Al + Cu system (two neutral atoms in free space), lowest electronic state found, relative to the separate atoms by scalar-relativistic r²SCAN (remark: not checked against measurements) → two-body interaction energy at 1.8 Å separation -0.756 eV, two-body interaction energy at 2 Å separation -2.015 eV
the gas-phase ligand exchange AlCl3 + Al(C2H5)3 → Al(C2H5)Cl2 + Al(C2H5)2Cl by ωB97M-V//ωB97X-D3(BJ) (remark: not checked against measurements) → H(products) − H(reactants) at 298 K -39.1 kJ/mol, Gibbs free energy change for the reaction at 100 °C and 1 bar -45.2 kJ/mol, Gibbs free energy change for the reaction at 200 °C and 1 bar -46.8 kJ/mol, Gibbs free energy change for the reaction at 300 °C and 1 bar -48.4 kJ/mol, Gibbs free energy change for the reaction at 400 °C and 1 bar -50.1 kJ/mol